## *Ru(CO)5 → *Ru(CO)4 + *CO on Ru(0001) (CO precoverage 7.5 nm⁻²), 1.59 nm² cell
harmonic transition-state theory on optB88-vdW//rev-vdW-DF2 results
remark: the same calculation in rev-vdW-DF2 missed its lab check on clean surfaces' barriers; the saddle has no imaginary mode on a rigid slab; may be too fast, as any rise to the separated fragments isn't counted
base-10 logarithm of the reaction probability per incident gas molecule at 300 °C, if not blocked by the layer: 0.0

## amorphous MoN with one Mo atom replaced by Bi, mean over sites
RPBE on r2SCAN geometries results
remark: not checked against measurements; a learned potential made the glass; only 1 site gave a value; sites were chosen for an easy hop of the host's atom
excess activation energy of vacancy-mediated hopping over Mo's own (hop barrier difference less vacancy binding): -2.97 eV

## rutile germanium(IV) oxide, N_O defect, net spin 0 μB at charge +5 and 1 μB at charge +4, in a metastable form at charge +4
HISS results
remark: it has rearranged away from the named sites; the same atoms are lower as another defect; an unsure charge correction; such barriers missed their lab check, and real ones can be far lower
ΔEb for hole capture, q = +4 (classical, from potential energy curves along the configuration coordinate): 0.46 eV

## aluminium antimonide (F-43m), (1 0 0) face, 18.5 Å slab, relaxed in the 1×1 cell, cut between atomic planes 1.54 Å apart, with Al outermost on one side and Sb on the other
r²SCAN results
remark: the clean faces are a reconstruction, which may need heat to form; may depend on the slab's thickness
work function Φ (on the side cut with Al outermost): 4.20 eV
work function Φ (on the side cut with Sb outermost): 5.79 eV

## amorphous ternary oxide containing indium and gallium in a mole ratio of 2 to 1, O atom (bonded to 1 In and 3 Ga; to 1 In and 2 Ga without the defect; 3.24 Å from the defect) at an O vacancy holding one H (charge -1; as H on metal; the missing O was bonded to 2 In and 1 Ga; nearest metals Ga at 1.5 Å, In at 2.0 Å, In at 2.6 Å, In at 3.2 Å and Ga at 3.2 Å)
LAK on r2SCAN geometries results
remark: such values missed their lab check; a learned potential made the glass; it may ionize in a larger cell; metals trap two of the electrons, and in HSE06 such forms are almost never as stable as charge +1
¹⁷O quadrupole coupling constant (C_Q): 3.18 MHz

## bilayer of ZrSSe (S-Zr-Se from the bottom) on SnS2 in AbC AcB stacking, sites lettered from the bottom, anions in capitals, strained to a common lattice
HSE06 on r2SCAN+rVV10 geometries results
remark: not checked against measurements
calculated E_gap: 1.20 eV

## SiCl2CH3* → CH3* + SiCl2* on Si/Ti-terminated Ti5Si3(0001)
harmonic transition-state theory on r2SCAN+rVV10//rev-vdW-DF2 results
remark: the same calculation in rev-vdW-DF2 missed its lab check on barriers; run without spin, with rev-vdW-DF2's change with spin added; the program warned about an electronic state
log10(k1/s⁻¹), forward step, T = 200 °C: -6.2
log10(k1/s⁻¹), forward step, T = 300 °C: -2.7
log10(k1/s⁻¹), forward step, T = 400 °C: -0.2
log10 of the reverse rate constant in s⁻¹ at 300 °C, per site at unit coverages: -6.8

## gallium mononitride, B_Ga–Ga_i center, in its lowest form at each charge
r²SCAN results
remark: not checked against measurements
lowest eigenvalue of the elastic dipole tensor in charge state 0 (positive for lattice expansion): 16.2 eV
intermediate principal elastic dipole component, charge 0 (sign convention: positive = expansive): 18.6 eV
elastic dipole tensor, max. principal value (q = 0, > 0 for expansion): 23.3 eV